Crystal & System & Method & Remark & Result \\
\hline
reaction Mo(CH2CHCH2)Cp(CO)2* → Mo(CH2CHCH2)(CO)2* + (Cp)* on Mo(110) precovered with 11.4 H per nm² & simulation cell of 1.75 nm² in the surface plane & rev-vdW-DF2 & this method missed its lab check on clean surfaces' barriers; a lower path may have been missed; only an estimate, as no saddle converged; DFT didn't follow the whole path & apparent activation energy relative to the gas-phase reactant 0.17 eV \\
HCN* → CH* + N* on Ru(0001) precovered with 5.9 N/nm² & simulation cell of 1.02 nm² in the surface plane & r²SCAN+rVV10//rev-vdW-DF2 & the same calculation in rev-vdW-DF2 missed its lab check on clean surfaces' barriers; the barrier may be too high, as the path starts above the reactants' lowest state; any barrier to entering the layer is left out & apparent activation energy relative to the gas-phase reactant -0.11 eV \\
decomposition of surface-bound RhCl(CO)2 to surface-bound Rh(CO)2 and Cl on Rh(111) with 6.0 coadsorbed NH per nm² & simulation cell of 1.01 nm² in the surface plane & optB88-vdW//rev-vdW-DF2 & the same calculation in rev-vdW-DF2 missed its lab check on clean surfaces' barriers; the barrier may be too high, as the path starts above the reactants' lowest state; the saddle has no imaginary mode on a rigid slab & apparent activation energy relative to the gas-phase reactant -2.52 eV; E_TS(covered) − E_TS(clean), both relative to the gas phase 0.78 eV \\
the reaction Ir(acac)3* → Ir(CH3C(O)CC(CH3)O)(acac)2* + H* on Ir(111) precovered with 11.2 Al per nm² & 1.61 nm² cell, acac: acetylacetonate & rev-vdW-DF2 & this method missed its lab check on clean surfaces' barriers; the surface itself rearranges; the layer rearranges into a higher form than its reference, and a lower one may exist; the search may have missed a lower arrangement of the layer & apparent activation energy relative to the gas-phase reactant -2.14 eV; E_TS(covered) − E_TS(clean), both relative to the gas phase -0.42 eV \\